Simulation summary

RPBE run on NH₃ on W(110) with one threefold-hollow O per two surface W atoms in a (2×1) arrangement, adsorbed without dissociation, 0.88/nm² finished: shortest interfacial N-W bond, adsorbate N to substrate W = 2.35 Å